Calculated properties

ordered NiGe0.5Si0.5 (P21), -1.6% biaxial strain in the (001) plane | DFT (PBEsol) | lattice constant a: 4.513 Å | lattice constant b: 4.453 Å | lattice constant c: 4.722 Å | density: 7.637 g/cm³ | mean distance to the nearest neighbour: 2.348 Å | shortest distance from Ni to its first shell of neighbours: 2.323 Å